First-principles data

formula; space group; functional; net spin moment [μB/atom]
calcium magnesium germanide (CaMgGe₂); C2/m; r2SCAN meta-GGA; 0.00